Computed values

RhAsS (Pca21), Ir substituting for Rh, 1 in 8 / DFT-r2SCAN / energy of substitution: 0.12 eV
SrPd12 (Immm), Cd substitutional on Pd (site 2 of 3), 1 in every 24 substituted / DFT-r2SCAN / electronic density of states near the Fermi level (within about 0.4 eV): 1.165 states/eV per atom
HfPd9Sn2 (P4/mmm) / DFT-PBEsol / electronic density of states near the Fermi level (within about 0.4 eV): 0.264 states/eV per atom
Mg6YAg4 (P-6m2) / rev-vdW-DF2 / electronic density of states near the Fermi level (within about 0.4 eV): 0.443 states/eV per atom
Ca2LaTaO6 (C2/m), (010) surface plane, thickness t = 8.8 Å / DFT-r2SCAN (remark: doubtful: the cells may differ in a second way, such as a distortion that only some of them made, so their differences needn't come from the stated change) / VBM depth below vacuum: 6.22 eV
Sr3Zn3Ga (P-1), Cu substitutional on Zn (next to 2 Zn), 1 in every 12 substituted / DFT-HSE06 / electronic density of states near the Fermi level (within about 0.4 eV): 0.541 states/eV per atom
MgAu2Zn (Immm) / DFT-r2SCAN / V/N: 16.4 A^3/atom
Ca3IrSn3 (C2/m) / DFT-HSE06 (remark: doubtful: it includes the strain energy of another functional's geometry) / formation energy from the elements: -0.66 eV per atom
Ta2Ni9Al (P4/mmm), Mo substituting for Ta, 1 in 8 / PET-OMat-S (machine-learned potential) / energy of substitution: 1.41 eV
V5Au (Cmmm), neutral antisite Au on the vanadium sublattice (site 2 of 3), 24-atom supercell, Au-rich conditions / DFT-HSE06 (remark: doubtful: it includes the strain energy of another functional's geometry) / E_form: 0.40 eV
Zr2TiGa2 (P4/mbm), (101) surface, 8.3 Å film / DFT-r2SCAN (remark: doubtful) / surface energy γ: 2.11 J m-2
zincblende beryllium selenide, Au substitutional on Be, 1 in every 27 substituted / DD-PBE0 (remark: doubtful) / cell spin magnetic moment: 1 Bohr magnetons